formula	space group	case	functional	remark	result
Si	Fd-3m	interstitial N at the Frank partial of interstitial type, Burgers vector 1/3⟨111⟩, line along ⟨110⟩, fault plane (111), core structure: 5/7 ring, with every atom fourfold, one defect per 15.4 Å of line	HSE06 on r2SCAN geometries	not checked against measurements	most stable charge state (at the core, Fermi level at mid-gap) 0.00 e; most stable charge state (in the bulk, Fermi level at mid-gap) 0.00 e; transition level above the bulk valence band (+1/0, at the core) 0.47 eV; transition level above the bulk valence band (+1/0, in the bulk) 0.52 eV; transition level above the bulk valence band (0/-1, in the bulk) 0.87 eV
interstitially incorporated Na in amorphous Na2Si2O5	-	E_F = E_g/2 above the VBM	PBEsol on r2SCAN geometries	not checked against measurements; a learned potential made the glass	most stable charge state 1 e
interstitially incorporated Na in amorphous AlN	-	E_F = E_g/2 above the VBM	r2SCAN+rVV10 on r2SCAN geometries	not checked against measurements; a learned potential made the glass	most stable charge state 1 e
extra Co atom in fluorosilicate glass (SiOF) with 7% F	-	E_F = E_g/2 above the VBM	DD-PBE0 on r2SCAN geometries	not checked against measurements; the glass is a bond-switching model	most stable charge state 1 e
interstitially incorporated K in amorphous LaAlO3	-	E_F = E_g/2 above the VBM	r2SCAN+rVV10 on r2SCAN geometries	not checked against measurements; a learned potential made the glass	most stable charge state 1 e
gallium(III) arsenide (GaAs)	No. 216	substitutional C on the Ga site at the Ga-core 30° Shockley partial, Burgers vector 1/6⟨112⟩, line along ⟨110⟩, glide plane (111), core structure: glide set, with its core atoms paired along the line, one defect per 16.0 Å of line	HSE06 on r2SCAN geometries	not checked against measurements	most stable charge state (at the core, Fermi level at mid-gap) 1 e; most stable charge state (in the bulk, Fermi level at mid-gap) 1 e; transition level above the bulk valence band (+1/0, in the bulk) 1.20 eV; transition level above the bulk valence band (0/-1, in the bulk) 1.21 eV
interstitially incorporated In in amorphous Si3N4	-	E_F = E_g/2 above the VBM	PBEsol on r2SCAN geometries	not checked against measurements; a learned potential made the glass; the guest binds to a flaw of the glass in some cells	most stable charge state 1 e
extra Cs atom in fluorosilicate glass (SiOF) with 7% F	-	E_F = E_g/2 above the VBM	DD-PBE0 on r2SCAN geometries	not checked against measurements; the glass is a bond-switching model	most stable charge state 1 e